## PdAgSn6 (R-3, no. 148)
PBEsol results
remark: without LO-TO splitting
top zone-centre optical mode: 188 cm⁻¹